Calculated properties

| formula | space group | functional | result |
|---|---|---|---|
| cubic zinc(II) sulfide | - | an optimally tuned hybrid (PBE-based, with a spin-orbit correction) | offset of the lowest direct gap above the band gap, calculated with the optimally tuned hybrid 0.00 eV |
| MgZnSi2P4 | Pc | an optimally tuned hybrid (PBE-based, with a spin-orbit correction) | offset of the lowest direct gap above the band gap, calculated with the optimally tuned hybrid 0.17 eV |
| wurtzite beryllia | P6_3mc | an optimally tuned hybrid (PBE-based) | offset of the lowest direct gap above the band gap, calculated with the optimally tuned hybrid 0.00 eV; optimally tuned α_SR 36.6 %; quadratic spread of the Wannier function used to tune the functional 0.81 Å² |
| zinc-blende beryllium telluride | - | an optimally tuned hybrid (PBE-based, with a spin-orbit correction) | offset of the lowest direct gap above the band gap, calculated with the optimally tuned hybrid 1.80 eV |
| YScH2O2 | I-42d | an optimally tuned hybrid (PBE-based, with a spin-orbit correction) | offset of the lowest direct gap above the band gap, calculated with the optimally tuned hybrid 0.33 eV |
| Tl2ReTcS4 (thallium rhenium technetium sulfide) | P1 | an optimally tuned hybrid (PBE-based, with a spin-orbit correction) | offset of the lowest direct gap above the band gap, calculated with the optimally tuned hybrid 0.22 eV |
| B2AsP | I-42d | an optimally tuned hybrid (PBE-based, with a spin-orbit correction) | offset of the lowest direct gap above the band gap, calculated with the optimally tuned hybrid 0.19 eV |
| Li2Ga3AlAs2Te4 | Cm | an optimally tuned hybrid (PBE-based, with a spin-orbit correction) | offset of the lowest direct gap above the band gap, calculated with the optimally tuned hybrid 0.00 eV |